Calculations on L21 Fe₂TiAl with DFT-r2SCAN yield a largest atomic magnetic moment of 0.79 μ_B, a saturation magnetisation μ_0M_s of 0.23 T, a Fermi-level spin polarization magnitude of 93 % and a magnetic energy difference ΔE = E_other − EFM (lowest-energy other order) of 26.3 meV per magnetic atom. Experiment gives Fe2TiAl (phase not stated) a saturation moment per atom of 0.0275 μB (4.2 K).

Calculations on Mg₂Hg (I4/mmm, tetragonal) with DFT-r2SCAN yield a bandwidth of hyperbolic dispersion of 0.11 eV, a chroma of 1, a L* of 93, an a* (redness/greenness) of 0.00, a CIELAB yellow-blue coordinate b* of -1 and a minimum plasma energy over polarizations of 3.38 eV.